When moissanite-6H (SiC) is calculated with PBE+D3(BJ), the calculated max. energy gap near EF is 2.101 eV and the calculated occupied-unoccupied gap is 2.101 eV. In experiments on SiC (P63mc), the band gap is 3.0 eV (6H, 298 K).
We ran r2SCAN0 on a Zr dopant on a Hf site in tetragonal ordered Hf0.5Ti0.5O2 (P-421m, No. 113) (1 out of 4) and found that its calculated max. energy gap near EF is 5.036 eV and its calculated occupied-unoccupied gap is 5.036 eV. Experimentally, Hf0.5Ti0.5O2 (orthorhombic, Pbcn) has an optical gap of 3.42 eV (film, annealed, indirect allowed transition, XPS Hf:Ti 0.38:0.62, optical absorption).
When a Bi dopant on a Ti site in hexagonal TiSiC2 (P63mc, No. 186) (doped with 25% bismuth) is calculated with r2SCAN0, the calculated max. energy gap near EF is 0.795 eV and the calculated occupied-unoccupied gap is 0.000 eV.
We ran LDA on a neutral Al antisite on the S site in monoclinic ordered AlSe0.75S0.25 (Cm, No. 8) (32-atom supercell) (remark: doubtful) and found that its calculated max. energy gap near EF is 0.347 eV.
We ran PBE+D3(BJ) on a neutral Te vacancy (3-fold site) in Sb4Se3Te3 (P-1) (30-atom cell) and found that its calculated max. energy gap near EF is 0.249 eV and its calculated occupied-unoccupied gap is 0.249 eV. In experiments on undoped Sb2Se1.5Te1.5 (alloy), the optical gap is 0.09 eV (optical properties).
We ran PBE on a vanadium dopant on a Sn site (site 1 of 2) in monoclinic SnGeSiN4 (Pm, No. 6) (1 out of 4) and found that its calculated max. energy gap near EF is 1.370 eV and its calculated occupied-unoccupied gap is 0.000 eV.
When Cd substituting for Sr in calcite-type SrCO3 (R-3c) (1 in 8) is calculated with r²SCAN, the calculated max. energy gap near EF is 4.712 eV and the calculated occupied-unoccupied gap is 4.712 eV.
When a Ga dopant on a Cd site (site 2 of 2) in trigonal CdZn2Se3 (P3m1, No. 156) (1 out of 6) is calculated with r²SCAN, the calculated max. energy gap near EF is 1.066 eV and the calculated occupied-unoccupied gap is 0.000 eV.
When a Si dopant on an Al site in tetragonal ordered AlSb0.25As0.75 (P-42m, No. 111) (3.12% Si-doped, under +1.5% (001) epitaxial strain) is calculated with LDA, the calculated max. energy gap near EF is 0.527 eV and the calculated occupied-unoccupied gap is 0.000 eV.
When monoclinic GaAl6As7 (Cm, No. 8) is calculated with HSE06, the calculated max. energy gap near EF is 2.046 eV and the calculated occupied-unoccupied gap is 2.046 eV.
We ran PBEsol on 2H-CuInO2 (P63/mmc, No. 194) and found that its calculated max. energy gap near EF is 0.387 eV and its calculated occupied-unoccupied gap is 0.387 eV.
When a neutral O interstitial in marcasite-type RuAs2 (Pnnm) (24-atom cell) is calculated with HSE06@PBE, the calculated max. energy gap near EF is 0.760 eV and the calculated occupied-unoccupied gap is 0.760 eV. Experiment gives undoped RuAs2 (Pnnm) a band gap of 0.8 eV.
We ran LDA on the neutral Ti vacancy in rutile TiO2 (24-atom supercell) and found that its calculated max. energy gap near EF is 1.570 eV and its calculated occupied-unoccupied gap is 0.035 eV. In the lab, undoped TiO2 (rutile, P42/mnm) shows a band gap of 3.0 eV.
We ran TASK on rhombohedral CoCO3 (R-3c, No. 167) (remark: not the ground state) and found that its calculated max. energy gap near EF is 1.134 eV and its calculated occupied-unoccupied gap is 1.134 eV.
We ran HSE06@PBE on the neutral N self-interstitial in rhombohedral ordered Ge1.5Si1.5N4 (R3, No. 146) (28-atom supercell) (remark: doubtful) and found that its calculated max. energy gap near EF is 1.969 eV.
We ran r2SCANh on trigonal Al3As2Sb (P3m1, No. 156) and found that its calculated max. energy gap near EF is 1.538 eV and its calculated occupied-unoccupied gap is 1.538 eV.